ωB97M-V//r²SCAN+rVV10 predicts that the ligand transfer F* + B(OCH3)3 → OCH3* + BF(OCH3)2, which hands OCH3 to a top Hf atom (originally bonded to 5 F and 3 O) on fluorinated monoclinic HfO2(-111), with 18.3 F per nm² (1.31 nm² cell) (remark: r2SCAN+rVV10 missed its lab check on barriers; a higher saddle may lie on the way; other bonds change too; the barrier may be largely the molecule's release from another site; the product has a lower form; the starting site has a lower form; the surface is metastable, as it has a lower form) has an overall barrier (largest rise from any state to a later one, desorption included) of 1.15 eV.

rev-vdW-DF2 gives diffusion of C toward the bulk at the stepped Ru(10-15) surface (1.0 C/nm², most stable surface site → most stable subsurface site within the top 2.15 Å) (remark: this method missed its lab check; a lower route may have been missed) an overall barrier (without zero-point energy) of 0.94 eV, a zero-point correction to the barrier of -0.01 eV and a rate prefactor (300 °C) of 5.9e+12 s⁻¹.

RPBE on rescaled rev-vdW-DF2 geometries gives hydrogen outdiffusion at the palladium (111) surface (H coverage 10.1 atoms/nm² (6 per cell), most weakly bound atom moving from its most stable subsurface site (depth ≤ 2.15 Å) to its most stable surface site, the rest staying adsorbed) (remark: not checked against measurements) an overall barrier (without zero-point energy) of 0.02 eV.

r²SCAN+rVV10 predicts that the reaction O-H* + Ti(OiPr)4 → O-Ti(OiPr)3* + iPrOH (first ligand exchange) on hydroxyl-covered β-Ga2O3(010) surface bearing 5.8 terminal and 5.8 bridging OH groups nm⁻² (surface cell area 1.37 nm²) (remark: this method missed its lab check on barriers; the path ends above the lowest product, and the step's own rise may be far lower) has an overall barrier (largest rise from any state to a later one, desorption included) of 1.46 eV.

rev-vdW-DF2//r²SCAN+rVV10 gives the etch step (*O)3Si(OH) + HF(g) + NH3(g) → (*O)2SiF(OH) + *OH + NH3(g) (HF breaking the Si-O back bond, with NH3 as the proton's relay) on α-cristobalite SiO2(101) with 4.9 single silanols per nm² (1.63 nm² cell) (remark: r2SCAN+rVV10 missed its lab check on barriers; a barrierless path may exist; a better way to the gas may need less; a higher saddle may lie on the way; other bonds change too; the saddle covers only a later part of the step) an overall barrier (largest rise from any state to a later one, desorption included) of 1.91 eV.

rev-vdW-DF2 predicts that outdiffusion of oxygen at the ZrSi2(021) surface with Si termination (axes c < a < b, the most weakly bound atom of an adsorbed layer of 4.9 O atoms/nm² (3 per cell), with the others left on the surface, from its most stable site up to 2.58 Å deep to that on the surface) (remark: not checked against measurements) has an overall barrier (without zero-point energy) of 0.69 eV, a zero-point correction to the barrier of -0.03 eV and a rate prefactor (300 °C) of 7e+12 s⁻¹.

r²SCAN+rVV10 predicts that the ligand transfer Cl* + SiI(CH3)3 → I* + SiCl(CH3)3, which hands I to a top Ni atom (originally bonded to 5 Cl) on NiCl2(10-14) (surface unit cell of 1.44 nm²) (remark: this method missed its lab check on barriers; includes a rearrangement after desorption) has an overall barrier (largest rise from any state to a later one, desorption included) of 1.07 eV.

HSE06-D3(BJ)//r²SCAN+rVV10 predicts that the reaction S-H* + Ti(NMe2)4 → S-Ti(NMe2)3* + HNMe2 (first ligand exchange) on zinc-blende ZnS(110), with one H2S for each top Zn, a third of them split into SH and H (1.22 nm² cell) (remark: r2SCAN+rVV10 missed its lab check on barriers; no saddle was found; the barrier from the intact adsorbed state is unknown; the reference surface relaxed to a lower form) has an overall barrier (largest rise from any state to a later one, desorption included) of 0.70 eV.